{"compound": "wurtzite-type GaN(0001) layer contacted on both sides by grounded WSi2(110) electrodes", "system": "8 cation planes thick, tetragonal WSi2 strained to fit the film, abrupt single-domain model", "method": "PBEsol on r2SCAN+rVV10 geometries", "remark": "not checked against measurements; the electrode is strained by up to 6.1%; an electrode reconstructed; a band edge may be pinned at the Fermi level", "out-of-plane electric field in the film (negative when opposite to the polarization) [MV/cm]": 4.6}
{"compound": "tetragonal BaTiO3(001) film (space group P4mm) between two short-circuited SrO-terminated SrRuO3(001) electrodes", "system": "21 cation planes thick, ending in TiO2, cubic perovskite SrRuO3 strained to fit the film, abrupt single-domain model", "method": "r2SCAN+rVV10", "remark": "not checked against measurements", "out-of-plane electric field in the film (negative when opposite to the polarization) [MV/cm]": -2.1}
{"compound": "(0001)-oriented wurtzite AlN between shorted (111)-oriented aluminum electrodes", "system": "10 cation planes thick, fcc Al strained to fit the film, abrupt single-domain model", "method": "LDA on r2SCAN+rVV10 geometries", "remark": "not checked against measurements; an electrode reconstructed", "out-of-plane electric field in the film (negative when opposite to the polarization) [MV/cm]": 0.3}
{"compound": "Pt(001)/P4mm-BaTiO3(001)/Pt(001) junction in short circuit", "system": "17 cation planes thick, ending in TiO2, at -3% biaxial strain, fcc Pt strained to fit the film, abrupt single-domain model", "method": "LDA on r2SCAN+rVV10 geometries", "remark": "not checked against measurements; a band edge is near the Fermi level in r2SCAN+rVV10, so carriers may spill into the film", "out-of-plane electric field in the film (negative when opposite to the polarization) [MV/cm]": -1.8}
{"compound": "(0001)-oriented wurtzite GaN between short-circuited niobium-terminated NbN(111) electrodes", "system": "8 cation planes thick, rock-salt NbN strained to fit the film, single domain", "method": "self-consistent HSE06 on r2SCAN+rVV10 geometries", "remark": "not checked against measurements; an interface reacted; a band edge is near the Fermi level in r2SCAN+rVV10, so carriers may spill into the film; a hybrid is unreliable in the metal", "out-of-plane electric field in the film (negative when opposite to the polarization) [MV/cm]": -2.1}
{"compound": "Re/o-HfO2/Re stack in short circuit ((001)-oriented Pca2_1 film, (0001)-oriented metal)", "system": "8 cation planes thick, hcp Re strained to fit the film, abrupt single-domain model, polarization counted from cubic fluorite", "method": "LDA on r2SCAN+rVV10 geometries", "remark": "not checked against measurements; the electrode is strained by up to 5.3%", "out-of-plane electric field in the film (negative when opposite to the polarization) [MV/cm]": 5.4}
{"compound": "W/o-HfO2/W stack in short circuit ((001)-oriented Pca2_1 film, (110)-oriented metal)", "system": "6 cation planes thick, bcc W strained to fit the film, abrupt single-domain model, polarization counted from cubic fluorite", "method": "RPBE on r2SCAN+rVV10 geometries", "remark": "not checked against measurements; the film is so thin that its interfaces distort its middle", "out-of-plane electric field in the film (negative when opposite to the polarization) [MV/cm]": 2.0}
{"compound": "(0001)-oriented wurtzite GaN between shorted (110)-oriented chromium electrodes", "system": "8 cation planes thick, bcc Cr strained to fit the film, single domain", "method": "RPBE on r2SCAN+rVV10 geometries", "remark": "not checked against measurements; an interface reacted; sensitive to spin; carriers spilled into the film in r2SCAN+rVV10, so barriers and fields reflect a pinned band edge, not the interface", "out-of-plane electric field in the film (negative when opposite to the polarization) [MV/cm]": 7.9}
{"compound": "(0001)-oriented wurtzite ZnO between short-circuited nitrogen-terminated NbN(111) electrodes", "system": "8 cation planes thick, rock-salt NbN strained to fit the film, abrupt single-domain model", "method": "LDA on r2SCAN+rVV10 geometries", "remark": "not checked against measurements; an electrode reconstructed; sensitive to the k-mesh; carriers spilled into the film in r2SCAN+rVV10, so barriers and fields reflect a pinned band edge, not the interface", "out-of-plane electric field in the film (negative when opposite to the polarization) [MV/cm]": 2.8}
{"compound": "(0001)-oriented wurtzite Al0.75Sc0.25N between short-circuited silicon-terminated NiSi2(111) electrodes", "system": "8 cation planes thick, ordered alloy with zigzag chains of the rarer cation, fluorite-type NiSi2 strained to fit the film, abrupt single-domain model", "method": "PBEsol on r2SCAN+rVV10 geometries", "remark": "not checked against measurements", "out-of-plane electric field in the film (negative when opposite to the polarization) [MV/cm]": -0.6}
{"compound": "shorted capacitor of wurtzite Al0.67Sc0.33N (0001) on Ti-ended TiN(111) and under Ru(0001)", "system": "8 cation planes thick, ordered alloy with zigzag chains of the rarer cation, rock-salt TiN and hcp Ru strained to fit the film, abrupt single-domain model, polarized away from the top interface", "method": "PBEsol on r2SCAN+rVV10 geometries", "remark": "not checked against measurements; the bottom electrode is strained by up to 5.6%", "out-of-plane electric field in the film (negative when opposite to the polarization) [MV/cm]": 0.6}
{"compound": "wurtzite GaN(0001) sandwiched between short-circuited N-terminated MoN(0001) electrodes", "system": "8 cation planes thick, NiAs-type MoN strained to fit the film, abrupt single-domain model", "method": "PBEsol on r2SCAN+rVV10 geometries", "remark": "not checked against measurements; an electrode reconstructed; carriers spilled into the film in r2SCAN+rVV10, so barriers and fields reflect a pinned band edge, not the interface", "out-of-plane electric field in the film (negative when opposite to the polarization) [MV/cm]": 11.9}
{"compound": "polar Pca2_1 HfO2(001) slab between two RhAl(110) electrodes held at the same potential", "system": "8 cation planes thick, CsCl-type RhAl strained to fit the film, abrupt single-domain model, polarization counted from cubic fluorite", "method": "RPBE on r2SCAN+rVV10 geometries", "remark": "not checked against measurements", "out-of-plane electric field in the film (negative when opposite to the polarization) [MV/cm]": 2.0}
{"compound": "MFM capacitor of tetragonal (P4mm) BaTiO3 (001) with its TiN(001) top and bottom electrodes shorted", "system": "16 cation planes thick, ending in TiO2 below and BaO above, rock-salt TiN strained to fit the film, abrupt single-domain model, polarized away from the top interface", "method": "PBEsol on r2SCAN+rVV10 geometries", "remark": "not checked against measurements; the electrode is strained by up to 6.1%; carriers spilled into the film in r2SCAN+rVV10, so barriers and fields reflect a pinned band edge, not the interface; rough, as the potential in the film isn't linear", "out-of-plane electric field in the film (negative when opposite to the polarization) [MV/cm]": 1.4}
{"compound": "Pt/o-ZrO2/Pt stack in short circuit ((001)-oriented Pca2_1 film, (111)-oriented metal)", "system": "8 cation planes thick, fcc Pt strained to fit the film, abrupt single-domain model, polarization counted from cubic fluorite", "method": "TASK on r2SCAN+rVV10 geometries", "remark": "not checked against measurements; the electrode is strained by up to 5.3%; an electrode reconstructed", "out-of-plane electric field in the film (negative when opposite to the polarization) [MV/cm]": 0.6}
{"compound": "a shorted capacitor of wurtzite Zn0.67Mg0.33O (0001) between N-ended TiN(111) electrodes", "system": "8 cation planes thick, ordered alloy with zigzag chains of the rarer cation, rock-salt TiN strained to fit the film, abrupt single-domain model", "method": "PBEsol on r2SCAN+rVV10 geometries", "remark": "not checked against measurements; the electrode is strained by up to 6.1%; an electrode reconstructed; a band edge is near the Fermi level in r2SCAN+rVV10, so carriers may spill into the film", "out-of-plane electric field in the film (negative when opposite to the polarization) [MV/cm]": 3.8}
{"compound": "(0001)-oriented wurtzite Al0.75Sc0.25N between short-circuited carbon-terminated TaC(111) electrodes", "system": "8 cation planes thick, ordered alloy with zigzag chains of the rarer cation, rock-salt TaC strained to fit the film, abrupt single-domain model", "method": "TASK on r2SCAN+rVV10 geometries", "remark": "not checked against measurements", "out-of-plane electric field in the film (negative when opposite to the polarization) [MV/cm]": 4.8}
{"compound": "TiN/o-Hf0.5Zr0.5O2/TiN stack in short circuit ((001)-oriented Pca2_1 film, Ti-terminated (111) electrodes)", "system": "8 cation planes thick, ordered alloy, rock-salt TiN strained to fit the film, abrupt single-domain model, polarization counted from cubic fluorite", "method": "PBEsol on r2SCAN+rVV10 geometries", "remark": "not checked against measurements; the film became distorted at an interface", "out-of-plane electric field in the film (negative when opposite to the polarization) [MV/cm]": -1.5}
{"compound": "short-circuited Ru(0001)/wurtzite AlN(0001)/Ru(0001) capacitor", "system": "6 cation planes thick, hcp Ru strained to fit the film, abrupt single-domain model", "method": "TASK on r2SCAN+rVV10 geometries", "remark": "not checked against measurements; the film is so thin that its interfaces distort its middle; sensitive to the k-mesh", "out-of-plane electric field in the film (negative when opposite to the polarization) [MV/cm]": 1.0}
{"compound": "Au/o-Hf0.5Zr0.5O2/Au stack in short circuit ((001)-oriented Pca2_1 film, (111)-oriented metal)", "system": "8 cation planes thick, ordered alloy, fcc Au strained to fit the film, abrupt single-domain model, polarization counted from cubic fluorite", "method": "TASK on r2SCAN+rVV10 geometries", "remark": "not checked against measurements; an electrode reconstructed", "out-of-plane electric field in the film (negative when opposite to the polarization) [MV/cm]": -0.2}
{"compound": "(0001)-oriented wurtzite Al0.67Sc0.33N between short-circuited nitrogen-terminated ZrN(111) electrodes", "system": "8 cation planes thick, ordered alloy with zigzag chains of the rarer cation, rock-salt ZrN strained to fit the film, abrupt single-domain model", "method": "r2SCAN+rVV10", "remark": "not checked against measurements; an electrode reconstructed", "out-of-plane electric field in the film (negative when opposite to the polarization) [MV/cm]": -4.6}
{"compound": "wurtzite-type AlN(0001) layer contacted on both sides by grounded WSi2(110) electrodes", "system": "8 cation planes thick, tetragonal WSi2 strained to fit the film, abrupt single-domain model", "method": "TASK on r2SCAN+rVV10 geometries", "remark": "not checked against measurements; an electrode reconstructed", "out-of-plane electric field in the film (negative when opposite to the polarization) [MV/cm]": 2.0}
{"compound": "a shorted capacitor of tetragonal (P4mm) PbTiO3 (001) between SrO-ended SrRuO3(001) electrodes", "system": "17 cation planes thick, ending in TiO2, cubic perovskite SrRuO3 strained to fit the film, abrupt single-domain model, with Sn in place of all the outermost cations at its top interface, polarized away from the top interface", "method": "r2SCAN+rVV10", "remark": "not checked against measurements; sensitive to spin; carriers spilled into the film in r2SCAN+rVV10, so barriers and fields reflect a pinned band edge, not the interface", "out-of-plane electric field in the film (negative when opposite to the polarization) [MV/cm]": -4.6}
{"compound": "Hf0.5Zr0.5O2(001) thin-film capacitor (polar Pca21 phase, VO2-terminated SrVO3(001) electrodes, short-circuited)", "system": "8 cation planes thick, ordered alloy, cubic perovskite SrVO3 strained to fit the film, abrupt single-domain model, polarization counted from cubic fluorite", "method": "r2SCAN+rVV10", "remark": "not checked against measurements; the electrode is strained by up to 6.8%; an electrode reconstructed; sensitive to spin", "out-of-plane electric field in the film (negative when opposite to the polarization) [MV/cm]": 0.3}